Simulation summary

| Compound | Symmetry | Case | Theory | Result |
|---|---|---|---|---|
| Mg$_2$Sc$_3$MnS$_8$ | R$\bar{3}$m | P = 3 GPa | PET-OMat-S (machine-learned potential) | volume 20.4 Å³/atom |
| Au$_3$Mg | I4/mmm | uniaxial [001] strain of -1% | EAM (force field) | elastic strain energy 0.222 meV atom⁻¹; uniaxial stress σ (positive in tension) -0.389 GPa |